First-principles data

| Compound | Symmetry | Theory | Remark | Energy of mixing from PbMg2I6 and PbMg2Br6 in the R3m structure [meV/atom] |
|---|---|---|---|---|
| PbMg2I3Br3 | Pm | WC | doubtful: it includes the strain energy of another functional's geometry | 6.698 |